Within RPBE ΔSCF on r2SCAN+rVV10 geometries, a C atom (bonded to 2 H, O and C) of intact adsorbed SiMe3(OEt) on pristine TiN (100) facet (coverage = 0.86/nm2) (remark: its lab check passed, but had no case like this; the hole is probably overscreened in this small cell) is found to have a C 1s core-level binding energy relative to E_F (calibrated against one experimental peak) of 287.83 eV.
An In atom (bonded to 6 O at 2.07 to 2.49 Å) in In-Ga-Zn oxide (amorphous, 4:1:1 metal atomic ratio) (quenched sample no. 4, free of defects) was studied in LAK on r2SCAN geometries (remark: such values missed their lab check, which had only other elements; a learned potential made the glass), where its C_Q(¹¹⁵In) equals 217 MHz.
Within r2SCAN+rVV10//rev-vdW-DF2, cyclo[CH(CH2CH3)CH2CH2CH2CH2]* → cyclo[C(CH2CH3)CH2CH2CH2CH2]* + H* on Ni(111) (remark: not checked against measurements) is found to have a reaction energy E_rxn, non-interacting separate adsorbates of 0.50 eV.
the reaction SiBrCl* → SiBr* + Cl* on Si-terminated tetragonal WSi2(112) was studied in rev-vdW-DF2, where its Cl-Si separation at the saddle point for the dissociating bond equals 2.30 Å, its TS imaginary mode frequency with a frozen slab (absolute value) equals 68 1/cm, its total net Bader charge of the adsorbed species in the TS geometry equals -0.37 e and its E_ZPE(TS) − E_ZPE(IS) equals -0.02 eV.
HCl-exposed hydroxylated m-HfO2(001) (starting surface 7.6 bridging OH/nm², HCl uptake 5.7 per nm²) (in-plane supercell area: 1.05 nm2) was studied in r2SCAN+rVV10 (remark: a rebuilt layer, which a real surface needn't reach), where its average Bader charge, before surface modification, on surface Hf atoms that receive 1 added Cl equals 2.70 e, its mean Bader charge of surface Hf bonded to 1 added Cl, after modification equals 2.72 e, its mean Hf–O back-bond length before modification, for back bonds that stay intact, surface Hf bonded to 1 of the added Cl equals 2.113 Å and its mean Hf–O back-bond length after modification, intact back bonds of surface Hf bonded to 1 added Cl equals 2.122 Å.
Within transition-state theory on rev-vdW-DF2//r2SCAN+rVV10, the reaction Si-H* + Ru(EtCp)2 → Si-Ru(EtCp)* + EtCpH (Ru(EtCp)2 = bis(ethylcyclopentadienyl)ruthenium) at a full inhibitor layer of (dimethylamino)trimethylsilane (bound by SiMe3(NMe2) + H* → SiC3H9* + C2H7N; 3.4 per nm²) on OH- and H-passivated Si(100)-(2×1) with one of each on every dimer and the OH groups lined up on a single side of the row (A = 1.18 nm², P = 10 Pa) (remark: not checked against measurements; crowded by its periodic images; from a constrained structure, not a true saddle; with estimated vibrations) is found to have a base-10 logarithm of the unimolecular rate constant from the adsorbed state in s⁻¹ at 250 °C of -63.0.
An O vacancy holding one H (charge 0; as H on metal; the missing O was bonded to 1 In and 3 Zn; nearest metals Zn at 2.0 Å, Zn at 2.2 Å, Zn at 2.3 Å, In at 2.4 Å and Zn at 2.7 Å) in In-Zn-O in the amorphous phase (In:Zn at. ratio 1:2) was studied in HSE06 (remark: not checked against measurements; a learned potential made the glass; it may ionize in a larger cell), where its ΔE vs. the mean of the q+1 and q−1 charge states (state q never stable if ΔE > 0) equals 0.43 eV.
Within ωB97M-V//ωB97X-D3(BJ), the gas-phase electron-impact dissociative ionization W(CO)4(PF3) + e⁻ → CO⁺ + W(CO)3(PF3) + 2e⁻ (remark: not checked against measurements) is found to have a thermochemical threshold E_th(0 K) of 16.08 eV.
Within HSE06 on r2SCAN geometries, a Zn atom (neighbours O at 1.92, 1.95 and 1.96 Å; nearest metal Ga at 2.70 Å; 1.92 Å from the defect) at an O vacancy (charge +1; the missing O was bonded to 1 In and 2 Zn; nearest metals Zn at 1.8 Å, In at 1.9 Å, Zn at 1.9 Å, Zn at 2.9 Å and In at 3.0 Å) in In-Ga-Zn oxide (amorphous, 1:1:4 metal atomic ratio) (remark: not checked against measurements; a learned potential made the glass; the isotropic part lacks core polarization; this form is never the stable one in HSE06) is found to have an isotropic ⁶⁷Zn hyperfine coupling constant of 45.6 MHz, a principal value of A(⁶⁷Zn) with the smallest magnitude of 37.2 MHz, a principal ⁶⁷Zn hyperfine coupling constant of intermediate magnitude of 40.5 MHz and a zinc-67 principal hyperfine parameter A of largest magnitude of 59.1 MHz.
the gas-phase reaction of In(O2CH) with a free electron to produce In and the O2CH⁻ anion was studied in CCSD(T)//ωB97X-D3(BJ) (remark: not checked against measurements), where its thermochemical threshold E_th(0 K) equals 1.03 eV.
The reaction Si-O + H2 → Si-H + H-O of one molecule with one Si-O bond in silicon oxycarbide (amorphous, 9 at% C, 0 at% H, model formula Si42C10O64) (for one representative 1.61 Å Si–O bond, attacked Si coordinated by 4 O, leaving O by 2 Si, Si–O–Si angle 121°) was studied in transition-state theory on r2SCAN+rVV10 (remark: not checked against measurements; the glass is a bond-switching model; may be several orders of magnitude too high; the attacked bond doesn't fully break; no tunnelling or back reaction), where its intrinsic rate constant at 25 °C with the molecule in place at the bond (log10 of the value in s⁻¹) equals -30.5 and its log10 per-bond rate (s⁻¹, equilibrated with 1 bar of gas, 25 °C) equals -32.1.
Within HSE06, the Sr-Ga compound SrGa2 [No. 191] (r²SCAN geometry) is found to have an average Fermi velocity of 7.16 ×10⁵ m/s.